{"compound": "As₂Se₃ in non-crystalline form", "system": "reaction Se-Se + H2 → Se-H + H-Se of one molecule with one Se-Se bond, at one 2.37 Å bond picked for a low transition state, with the attacked Se bonded to 1 Se and 1 As, and the leaving Se to 1 Se and 1 As at an angle of 86° to the bond, before the molecule comes", "method": "r2SCAN+rVV10", "remark": "a learned potential made the glass", "Bader charge of the attacked Se [e]": -0.15, "Bader charge of the leaving Se [e]": -0.19}